First-principles data

[PBEsol] MgSTe3Zn3 (space group Pmm2): formation energy = -0.61 eV atom⁻¹